Calculated properties

Compound & Space group & Method & Result \\
\hline
Zr$_3$RhN & Cmcm, no. 63 & r²SCAN & ⟨V$_{Bader}$⟩(Zr) 15.0 Å3; ⟨V$_{Bader}$⟩(Rh) 26.6 Å3; ⟨V$_{Bader}$⟩(N) 12.7 Å3 \\
Sc2CoInC & P4/mmm & r²SCAN & mean Bader effective charge Q$_B$ of Sc 1.56 e; mean Bader effective charge Q$_B$ of Co 0.01 e; mean Bader effective charge Q$_B$ of In -1.30 e; mean Bader effective charge Q$_B$ of C -1.83 e \\
YInSe$_3$ & R3m, no. 160 & r2SCAN+rVV10 & B/G 1.93; v$_l$ 3.44 km s⁻¹; v$_t$ 1.90 km s⁻¹; average sound velocity 2.12 km s⁻¹; Debye characteristic temperature 206 K; κ$_{min}$ 0.43 W m-1 K-1 \\
MnPd$_4$Sn & C2/m, no. 12 & r²SCAN & minimum Mn–Pd interatomic distance 2.75 Å; minimum Pd–Sn interatomic distance 2.76 Å \\
SrAuCd & Pnma, no. 62 & r²SCAN & bulk modulus B$_0$ 51 GPa \\
La6Sb2PSe3 & C2/m & r2SCAN+rVV10 & principal component of the electric field gradient at the antimony site 1.41 ×10²¹ V/m²; EFG asymmetry parameter η at the Sb site 0.13; Sb NQCC (absolute value) 18.6 MHz; highest nuclear quadrupole resonance frequency of antimony 5.55 MHz; principal component of the electric field gradient at the phosphorus site 0.55 ×10²¹ V/m²; EFG asymmetry parameter η at the P site 0.59 \\
La$_2$RhIr$_3$Si$_4$ & P$\bar{4}$m2, no. 115 & r²SCAN & computed E$_g$^SOC 0.00 eV \\
LaPdSb & P63/mmc & r2SCAN+rVV10 & ε$_2$ at 0.5 eV excluding the intraband (Drude) term 1.3; ε$_2$ at 0.75 eV excluding the intraband (Drude) term 1.2; ε$_2$ at 1 eV excluding the intraband (Drude) term 1.7; ε$_2$ at 1.25 eV excluding the intraband (Drude) term 25; ε$_2$ at 1.5 eV excluding the intraband (Drude) term 30; ε$_2$ at 2 eV excluding the intraband (Drude) term 18 \\
Ta$_{14}$WSn & Cmmm, no. 65 & r²SCAN & atomic volume 18.0 Å3/atom \\
K$_4$U$_3$ZrS$_8$ & R$\bar{3}$m, no. 166 & r2SCAN+rVV10 & principal component of the electric field gradient at the zirconium site -0.88 ×10²¹ V/m²; EFG asymmetry parameter η at the Zr site 0.00; Zr NQCC (absolute value) 3.73 MHz; highest nuclear quadrupole resonance frequency of zirconium 1.12 MHz \\
SrCuGaAl & R3m, no. 160 & r²SCAN & minimum Cu–Al interatomic distance 2.46 Å; minimum Cu–Ga interatomic distance 2.64 Å; minimum Sr–Cu interatomic distance 3.17 Å \\
ScZr$_2$ & C2/m, no. 12 & r²SCAN & ε$_2$ at 0.5 eV excluding the intraband (Drude) term 71; ε$_2$ at 0.75 eV excluding the intraband (Drude) term 58; ε$_2$ at 1 eV excluding the intraband (Drude) term 39; ε$_2$ at 1.25 eV excluding the intraband (Drude) term 29; ε$_2$ at 1.5 eV excluding the intraband (Drude) term 27; ε$_2$ at 2 eV excluding the intraband (Drude) term 28 \\